An O atom (bonded to 1 In, 1 Ga and 1 Zn at 1.83 to 2.08 Å) in amorphous InGaZnO4 (cooled at 3 K/ps) (defect-free, quenched sample 2) was studied in HSE06 on r2SCAN geometries (remark: such values missed their lab check; a learned potential made the glass), where its oxygen-17 quadrupolar coupling C_Q equals 4.72 MHz.